When the etch step (*O)3Si(OH) + HF(g) + HF(g) → (*O)2SiF(OH) + *OH + HF(g) (HF breaking the Si-O back bond, with a second HF as the proton's relay) on α-cristobalite SiO2(101) with 4.9 single silanols per nm² (1.63 nm² cell) is calculated with transition-state theory on ωB97M-V//r2SCAN+rVV10 (remark: r2SCAN+rVV10 missed its lab check on barriers), the log10 of the rate constant of crossing the barrier in s⁻¹ (from the adsorbed state, 25 °C) is -11.6, the log10 of the rate constant of crossing the barrier in s⁻¹ (from the adsorbed state, 250 °C) is -1.4 and the log10 of the rate constant of crossing the barrier in s⁻¹ (from the adsorbed state, 600 °C) is 4.0.